Simulation summary

Calculations on Ti$_4$Pd$_5$Zn (P4/mmm) with BEEF-vdW yield a density of states within about 0.4 eV of the Fermi level of 1.059 states/eV per atom.
Calculations on Bi on the Te site (Bi$_{\mathrm{Te}}$) (next to 3 Ca, 1 Pb and 2 Sr) in SrCa$_2$PbTe$_4$ (P2/m) (1/16 substitution) with HSE yield a net spin moment of the cell of 1 μB.
With DFT-LDA, we obtain for a neutral Pb vacancy (V$_{\mathrm{Pb}}$) (site 2 of 4) in Pb$_4$Sn$_2$Se$_5$Te (P3m1) (36-atom host supercell, chemical potentials taken from the elemental phases) (remark: doubtful: it includes the strain energy of another functional's geometry) a formation energy of 1.8 eV.
With HISS, we obtain for a (110) slab of Ag$_4$CuZn$_5$ (P4/mmm) (4.2 Å thick film) (remark: doubtful: it includes the strain energy of another functional's geometry) a surface energy of 1.0 J/m².
With rVV10, we obtain for a two-dimensional structure of ZrTeS$_4$ (P2/m) (thickness of 2 layers) an electron affinity of 5.0 eV.
With r²SCAN, we obtain for Ti on the Cu site (Ti$_{\mathrm{Cu}}$) in chalcopyrite CuAlSe$_2$ (1/10 substitution) (remark: doubtful) a substitution energy of 0.9 eV.
With r²SCAN, we obtain for an indium atom occupying a titanium lattice site (site 1 of 2) in NbO8Ti2W (Pmmm) (substituted fraction x = 1/6) a density of states within about 0.4 eV of the Fermi level of 0.480 states/eV per atom.
Calculations on Cl on the S site (Cl$_{\mathrm{S}}$) (next to 1 Sn and 2 Ti) in a sheet of Hf$_2$Ti$_2$SnS$_{10}$ (1/30 substitution) with WC yield a calculated widest gap near the Fermi level of 0.621 eV and a calculated gap between filled and empty levels of 0.000 eV.
Calculations on NbPd14Al (P4/mmm) with HSE yield a density of states within about 0.4 eV of the Fermi level of 0.613 states/eV per atom.
Calculations on Ga substituting for In in Sc3AuIn2 (P4/mmm) (1 in 8) with GGA-PBEsol yield a density of states within about 0.4 eV of the Fermi level of 0.818 states/eV per atom.
Calculations on a (100) slab of SrCuCrAs$_2$ (I$\bar{4}$m2) (4.0 Å thick film) with HSE (remark: doubtful) yield an electron affinity of 4.1 eV.
Calculations on Bi substituting for Nb in palmierite-type Ba3Nb2O8 (R-3m) (1 in 4) with DD-r²SCANH+SOC yield a calculated widest gap near the Fermi level of 5.317 eV and a calculated gap between filled and empty levels of 5.317 eV.
Calculations on a (010) slab of RbKC$_2$ (Pnma) (5.7 Å thick film) with HISS yield a calculated band gap of 3.9 eV.
With r²SCAN, we obtain for BaIrSbO$_6$ (P312) a volume of 16 Å³ per atom.
Calculations on Cs$_3$AgO (P6$_3$/mmc) with HLE17 (remark: doubtful) yield an electron effective mass of 0.80 electron masses.
With SevenNet-0 (machine-learned potential), we obtain for a (110) slab of SrH$_4$N$_2$ (I4$_1$/amd) (9.6 Å thick film) a surface energy of 0.2 J/m².
With HSE, we obtain for the (100) surface of RuCoNi (I4mm) (10.2 Å film) (remark: doubtful: it includes the strain energy of another functional's geometry) a surface energy of 2.1 J/m².
Calculations on Nb$_2$WS$_4$Se$_2$ (Cm) with rVV10 yield a density of states within about 0.2 eV of the Fermi level of 0.693 states/eV per atom, a shear modulus (Hill average) of 28.75 GPa, a Young's modulus (Hill average) of 72.79 GPa and a Poisson's ratio (Hill average) of 0.266.
Calculations on a two-dimensional structure of CrSeI (Pmmn) (thickness of 3 layers) with r²SCAN yield a magnetic moment of 1.0 μB per atom.
With HSE, we obtain for V$_5$Al (C2/m) a density of states within about 0.4 eV of the Fermi level of 0.608 states/eV per atom.
Calculations on a neutral Si vacancy (site 3 of 3) in Ca2Ni3AlSi4 (P-4m2) (30-atom cell, from the pure elements) with r²SCAN+rVV10 (remark: doubtful: it includes the strain energy of another functional's geometry) yield a formation energy of 2.1 eV.
With GGA-PBEsol, we obtain for a (100) slab of UNi$_2$P$_2$ (I4/mmm) (7.4 Å thick film) a mean distance to the nearest neighbour of 2.312 Å, a distance between the film's outermost nuclei of 5.756 Å and a shortest distance between two atoms of 2.160 Å.
Calculations on a (001) slab of V$_4$Pd$_5$ (I4/mmm) (3.7 Å thick film) with GGA-PBEsol yield a surface energy of 2.1 J/m².
With r²SCAN, we obtain for the (001) surface of PtAu8 (I4/mmm) (4.1 Å film) a work function of 5.4 eV.